At the DFT (r2SCAN) level, zinc blende Al<sub>0.75</sub>Sc<sub>0.25</sub>N co-doped with 8.33% Zn and 8.33% Si on the cation sites (stress-free, one quasi-random Al28Sc12Si4Zn4N48 cell) (remark: not checked against measurements) shows a lattice constant a of 4.495 Å. According to DFT (r2SCAN), In-substituted wurtzite GaN (33.3% cation-site substitution) ((0001) film at +3% biaxial strain, one quasi-random Ga32In16N48 cell) (remark: not checked against measurements) has a lattice constant a of 3.403 Å and a lattice constant c of 5.265 Å. According to DFT (r2SCAN), AlN:Sc (41.7 cat%), layered hexagonal structure with the layers fixed flat (clamped to the wurtzite phase's (0001) plane at -2% biaxial strain, one quasi-random Al28Sc20N48 cell) (remark: not checked against measurements) has a lattice constant a of 3.241 Å and a lattice constant c of 4.609 Å. At the r2SCAN+rVV10 level, polar orthorhombic (Pca21) ZrO2 with Gd on 12.5% of the cation sites, Si on 6.25% of the cation sites and compensating vacancies on 3.12% of the O sites (stress-free, one quasi-random Zr26Gd4Si2O62 cell) (remark: not checked against measurements; the polar phase is strongly distorted) shows a lattice constant a of 5.260 Å, a lattice constant b of 5.106 Å and a lattice constant c of 5.128 Å. At the r2SCAN+rVV10 level, Pca2_1 HfO<sub>2</sub>:Ta with 12.5% Ta and 3.12% charge-compensating vacancies, both on the cation sublattice (stress-free, one quasi-random Hf27Ta4O64 cell) (remark: not checked against measurements) shows a lattice constant a of 5.216 Å, a lattice constant b of 4.993 Å and a lattice constant c of 5.034 Å. According to DFT (r2SCAN), calcium and hafnium co-doped Al<sub>0.67</sub>Sc<sub>0.33</sub>N, hexagonal BN-like polymorph with planarity enforced, 2.08% and 2.08% of cation sites respectively (stress-free, one quasi-random Al30Sc16HfCaN48 cell) (remark: not checked against measurements) has a lattice constant a of 3.458 Å and a lattice constant c of 4.316 Å. At the DFT-PBEsol level, anatase-phase TiO<sub>2</sub> in which 4 Ga and 4 Sb replace Ti atoms in a cell of 8 formula units (lowest arrangement found, stress-free, space group P2/c, the ideal anatase cell's axes a ≤ b) (remark: not checked against measurements) shows a lattice constant a of 3.901 Å, a lattice constant b of 3.901 Å, a lattice constant c of 9.649 Å, a volume per formula unit of 36.70 Å³ and a largest deviation of a cell angle from 90° of 0.1 degrees. At the DFT (r2SCAN) level, polar orthorhombic (Pca21) HfO2 with Sc on 12.5% of the cation sites and compensating vacancies on 3.12% of the O sites ((001) film at -2% biaxial strain, one quasi-random Hf28Sc4O62 cell) (remark: not checked against measurements) shows a lattice constant a of 5.116 Å, a lattice constant b of 4.940 Å and a lattice constant c of 5.135 Å.